Simulation summary

Within PET-OMat-S (machine-learned potential), germanium on the gallium site in Ga2P4Sr3 (C2/c, #15) (1 out of 8) is found to have a substitution energy of 0.90 eV. Within PBEsol, Al substituting for Si (site 2 of 2) in ZrNb2Si2C5 (P3m1) (1 in 8) is found to have a substitution energy of 0.28 eV. Lead on the aluminum site (site 5 of 5) in Ag3Al5 (P4mm, #99) (1 out of 20) was studied in PBEsol, where its substitution energy equals 1.31 eV. Within LDA, antimony on the vanadium site (12-fold site) in B2V3 (P4/mbm, #127) (1 out of 18) (remark: doubtful: it includes the strain energy of another functional's geometry) is found to have a substitution energy of 2.85 eV.